compound  symmetry  case  functional  remark  result
InAlSc2O6  No. 146  -  DFT-PBE  -  hole mass (harmonic mean over directions) 1.660 m_e
WSSe  Cm  -  r2SCAN+rVV10  -  hole mass (harmonic mean over directions) 0.738 m_e
Al2Ga4InYN8  No. 8  -  BLYP  doubtful  hole mass (harmonic mean over directions) 1.931 m_e
AlIn2BO6  No. 155  -  DFT-PBE  doubtful  hole mass (harmonic mean over directions) 2.793 m_e
Al2AgCuSe4  No. 82  -  PBE+D3(BJ)  -  hole mass (harmonic mean over directions) 0.455 m_e; shear modulus (Hill average) 16.55 GPa; Young's modulus (Hill average) 45.72 GPa; highest zone-centre vibration of the computed cell 377.4 cm⁻¹; energy of mixing from CuAlSe2 and AgAlSe2 in the I-42d structure 10.21 meV/atom
BaCaZr2O6  Fm-3m  -  DFT (LDA)  doubtful  hole mass (harmonic mean over directions) 1.319 m_e
GaAl5In2O12  No. 1  -  DFT-PBEsol  -  hole mass (harmonic mean over directions) 3.778 m_e
ZrCdO3  No. 161  -  DFT (LDA)  -  hole mass (harmonic mean over directions) 2.259 m_e
CdMgGa2In2O8  No. 6  -  DFT-PBEsol  -  hole mass (harmonic mean over directions) 1.868 m_e; energy of mixing from InGaMgO4 and InGaCdO4 in the R3m structure 4.910 meV/atom
MgCd2HgSe4  Cm  -  DFT-PBEsol  -  hole mass (harmonic mean over directions) 0.170 m_e; shear modulus (Hill average) 14.93 GPa; Young's modulus (Hill average) 40.78 GPa
CdMgCl4  No. 12  -  PBE+D3(BJ)  -  hole mass (harmonic mean over directions) 1.496 m_e; shear modulus (Hill average) 11.38 GPa; Young's modulus (Hill average) 29.14 GPa; Poisson's ratio (Hill average) 0.280
AlGaIn3Sb5  No. 6  -  r2SCAN+D3(BJ)  doubtful: the gap is so narrow that the bands may be inverted  hole mass (harmonic mean over directions) 0.053 m_e
AlInCu2O4  No. 12  -  DFT-PBE  doubtful  hole mass (harmonic mean over directions) 3.006 m_e
PtSnS4  No. 10  -  rev-vdW-DF2  -  hole mass (harmonic mean over directions) 0.451 m_e; shear modulus (Hill average) 28.77 GPa; Young's modulus (Hill average) 70.93 GPa; Poisson's ratio (Hill average) 0.233
rhombohedral WS2  -  ultrathin sheet, 2 layers  DFT-PBEsol  -  hole mass (harmonic mean over directions) 1.014 m_e
Pb3Sn2Ge3Te2Se6  No. 8  -  rVV10  -  hole mass (harmonic mean over directions) 0.464 m_e